DFT results

gaseous Mo(C2H4)(CO)3⁺, doublet, cation of: tricarbonyl(ethylene)molybdenum
functional: ωB97X-D3(BJ)
lowest Hirshfeld ligand spin population ρs(CO): 0.05
maximum Hirshfeld spin population on a single CO ligand: 0.11

NiSi (space group Pnma), Cl on Si's site
functional: r2SCAN meta-GGA
Ω_rel (supercell size: 192 sites): 7.8 Å3
nearest defect atom–Ni distance: 2.22 Å
displacement of the Cl defect atom from its site center: 0.29 Å
Q_Bader(Cl), defect atom: -0.57 e

InGaZnO4 in a low-density amorphous state at 5.53 g/cm³, O atom (bonded to 1 In, 1 Ga and 1 Zn; 2.85 Å from the defect) at an O vacancy holding one H (charge +1; as H on metal; the missing O was bonded to 1 In and 2 Ga; nearest metals Ga at 1.7 Å, In at 2.2 Å, Ga at 2.5 Å, Zn at 3.0 Å and Ga at 3.5 Å)
functional: HSE06 on r²SCAN geometries
remark: such values missed their lab check; a learned potential made the glass
NQCC C_Q for ¹⁷O: -4.59 MHz

Si dangling bond with mixed back-bonding (two C, one N) near nitrided-SiO2-covered 4H-SiC(11-20), 0.6 Å into the 4H-SiC from interface 2, total charge 0, reaction: Si-H + H2O → Si-OH + H2
functional: r2SCAN meta-GGA
remark: one path at one site in one model; an end point may not be fully relaxed; not checked against measurements
IS energy vs. isolated neutral passivated site + H2O(g): 1.16 eV
saddle-point energy measured from the neutral passivated site and a gas-phase H2O molecule at infinite separation: 1.67 eV
ΔE of the final state (reference: passivated site alone at q = 0 and free H2O): -0.85 eV

bare Ru(0001) surface, H2 adsorbed on a full inhibitor layer of (dimethylamino)trimethylsilane (bound by SiMe3(NMe2) → SiC5H14N* + ½ H2; 1.9 per nm²), simulation cell cross-section 1.57 nm²
functional: optB88-vdW//r²SCAN+rVV10
remark: r2SCAN+rVV10 missed its lab check on layers' densities and losses; includes a rearrangement of the surface; the adsorbed molecule has a nearly broken bond
molecular adsorption energy (negative if bound): -0.16 eV

first transition state in the aqueous oxidation of the Si-Si bond of SiH2-Si on an edge of a ten-atom cage cut from silicon and capped with H, as on a (100) face (a cluster model of silicon) by HO2⁻, 3 further explicit waters, etchant at 1 mol/L, multistep oxidation; at this point: Si-O forms
functional: B3LYP-D4/C-PCM
d(Si–Si) for the bond to the leaving group: 2.389 Å
abs(ν_imag): 78 cm^-1
interatomic distance r(Si-O) for the developing bond: 2.495 Å
angle of the bond being formed to the leaving-group bond: 174 deg

fluorinated rutile SnO2(110), with 4.7 terminal F and 4.7 bridging F per nm², etch step *SnF + HF(g) → *SnF-F + H (on 1 O) (HF splitting its H-F bond), supercell cross-section 1.29 nm²
functional: r²SCAN+rVV10
remark: sensitive to the slab's thickness
ZPE correction to Ea (adsorbed state → TS): -0.06 eV
zero-point energy correction to the TS energy with respect to the isolated reactants: 0.02 eV
ZPE correction to the reactant adsorption energy: 0.08 eV
change in zero-point energy from the separated reactants to the product: 0.12 eV

antipolar orthorhombic (Pbca) Hf0.5Zr0.5O2 with Ce on 9.38% of the cation sites, stress-free, one quasi-random Zr15Hf14Ce3O64 cell
functional: r2SCAN meta-GGA
pseudocubic lattice parameter, shortest axis: 5.071 Å
intermediate axis length of the pseudocubic unit cell: 5.124 Å
largest of the three pseudocubic cell lengths: 5.275 Å

C40 vanadium disilicide, monocrystalline with (10-11) top facet, current flow in the plane of that facet and normal to [-12-10], zero surface specularity
functional: r²SCAN + a Boltzmann size-effect model
remark: not checked against measurements; its bulk resistivity comes from a calculation that missed its lab check
electrical resistivity as a 5 nm thin film at 295 K: 69.6 μΩ cm
electrical resistivity as a 10 nm thin film at 295 K: 56.0 μΩ cm
electrical resistivity as a 20 nm thin film at 295 K: 49.3 μΩ cm

intermediate of the gas-phase silylation WH2Cp2 + SiH4 → WH2(SiH3)Cp + CpH, singlet, W–C not yet broken, W–Si already formed, no other reacting bond present
functional: PW6B95-D3(BJ)//ωB97X-D3(BJ)
remark: not checked against measurements; strong spin-orbit coupling is left out
relative enthalpy at 298 K (vs. separated reactants): 88.3 kJ/mol

bare Pt(111) surface, reaction HfCp2Me2 → Hf(C5H5)Me2* + C5H5* (HfCp2Me2 = bis(cyclopentadienyl)dimethylhafnium), supercell area 1.07 nm², p_gas = 10 Pa
functional: transition-state theory on rev-vdW-DF2//r²SCAN+rVV10
remark: this method missed its lab check on sticking probabilities; a higher saddle may lie on the way; a lower, reacted state exists; its electronic state is in doubt; the product can fall back, so it assumes a further step that takes 1 s
lg(r_net / s⁻¹) per site, competing pathways excluded, T = 150 °C: 4.1
lg(r_net / s⁻¹) per site, competing pathways excluded, T = 250 °C: 3.8
lg(r_net / s⁻¹) per site, competing pathways excluded, T = 350 °C: 1.1
lg(r_net / s⁻¹) per site, competing pathways excluded, T = 450 °C: -1.1

solid Sn(C12H28NP2Te2)2 (C12H28NP2Te2 has SMILES CC(C)P(=[Te])(N=P([Te-])(C(C)C)C(C)C)C(C)C), molecular crystal, sp. gr. C2/c, Z(primitive) = 4
functional: PBE0-D4//rev-vdW-DF2
remark: the same calculation in rev-vdW-DF2 missed its lab check on differences between like compounds
sublimation energy excluding zero-point and thermal contributions: 198.9 kJ/mol
enthalpy of sublimation at 298 K, estimated as the static sublimation energy minus 2RT: 193.9 kJ/mol
D4 dispersion contribution to the static sublimation energy: 232.4 kJ/mol

clean monoclinic ZrO2(-111) surface, Cl atom (bonded to 2 Zr of the surface) of reacted SiHCl3 (split into Cl2HSi (on O and Zr) and Cl (on Zr)), θ = 0.75 nm⁻²
functional: r²SCAN+rVV10
remark: other products may be lower
smallest r(Cl–Zr) to a substrate atom: 2.64 Å
max. Cl-Zr bond length (adsorbate-substrate): 2.95 Å
height above the topmost non-hydrogen atom of the adsorbate-free surface: 0.9 Å

the gas-phase reaction P(iBu)3 → P(iBu)2 + iBu
functional: ωB97M-V//PBE0-D3(BJ)
bond dissociation enthalpy (BDE) at 298 K: 304.4 kJ/mol
Gibbs free energy change of the reaction at 298 K and 1 bar: 239 kJ/mol
Gibbs free energy change of the reaction at 500 K and 1 bar: 192 kJ/mol
Gibbs free energy change of the reaction at 700 K and 1 bar: 145 kJ/mol

Ge(OEt)4 adsorbed on α-cristobalite SiO2(101) with 4.9 single silanols per nm², associative (non-dissociative) adsorption at 0.61 nm⁻²
functional: rev-vdW-DF2//r²SCAN+rVV10
remark: the same calculation in r2SCAN+rVV10 missed its lab check
energy of adsorption, negative when adsorption is favorable: -1.14 eV

aqueous-phase ligand exchange [Cu(H2O)4]⁺ + C3H3N2⁻ → [Cu(C3H4N2)(OH)] + 3 H2O, ligand, in any protonation state: pyrazole
functional: LC-ωPBE-D3(BJ)/SMD//B3LYP-D4 with no outer waters
remark: the same calculation in ωB97M-V/SMD missed its lab check; the method's mean absolute error on like measurements is 8.8 log units
decadic logarithm of the complexation constant at 25 °C: 22.4